formula; case; functional; remark; Zr 3d5/2 core-level shift with respect to the substrate line [eV]
hydroxylated monoclinic ZrO2(-111) surface (4.5 bridging OH/nm²); "surface Zr atom (bonded to 6 O, and to Cl of the adsorbate; 1.6 Å below the adsorbate-free surface's top heavy atom) beside the adsorbed product of the step O-HfCl3* + H2O → O-HfCl2(OH)* + HCl (earlier: HfCl4 binds at O-H and loses Cl as HCl), θ = 0.75 nm⁻²"; HSE06 ΔSCF on r2SCAN+rVV10 geometries; "its lab check passed, but had no case like this; the product may have lower forms; less sure for a transition metal in a compound"; -0.18